low-density a-InGaZnO4 (ρ = 5.24 g/cm³), In atom (bonded to 5 O; 3.60 Å from the defect) at an O vacancy (charge 0; the missing O was bonded to 1 In, 1 Ga and 1 Zn; nearest metals Ga at 1.5 Å, Zn at 1.7 Å, In at 2.3 Å, Zn at 3.0 Å and Zn at 3.2 Å) / DFT (r2SCAN) (remark: such values missed their lab check, which had only other elements; a learned potential made the glass; the structure isn't a minimum in HSE06) / C_Q (e²qQ/h) of ¹¹⁵In: -168 MHz / quadrupolar asymmetry parameter ηQ: 0.89
amorphous In-Ga-Zn oxide (In:Ga:Zn = 5:1:3), In atom (bonded to 5 O at 2.05 to 2.17 Å), defect-free, quenched sample 3 / HSE06 on r2SCAN geometries (remark: such values missed their lab check, which had only other elements; a learned potential made the glass) / C_Q (e²qQ/h) of ¹¹⁵In: -186 MHz
amorphous indium gallium oxide with an atomic In:Ga ratio of 3:1, In atom (bonded to 6 O; 3.90 Å from the defect) at interstitial H (charge +1; as a hydroxyl; nearest metals In at 2.6 Å, In at 2.7 Å, In at 2.8 Å, In at 2.9 Å and In at 3.0 Å) / DFT (r2SCAN) (remark: such values missed their lab check, which had only other elements; a learned potential made the glass; includes a lasting rearrangement of the glass) / C_Q (e²qQ/h) of ¹¹⁵In: -237 MHz / quadrupolar asymmetry parameter ηQ: 0.56
amorphous In-Ga-Zn oxide (In:Ga:Zn = 2:1:1), In atom (bonded to 6 O; 3.72 Å from the defect) at an O vacancy holding one H (charge -1; as H on metal; the missing O was bonded to 2 In and 1 Ga; nearest metals Ga at 1.5 Å, In at 1.7 Å, In at 2.3 Å, Ga at 3.8 Å and In at 3.9 Å) / HSE06 on r2SCAN geometries (remark: such values missed their lab check, which had only other elements; a learned potential made the glass; metals trap two of the electrons, and in HSE06 such forms are almost never as stable as charge +1) / C_Q (e²qQ/h) of ¹¹⁵In: 247 MHz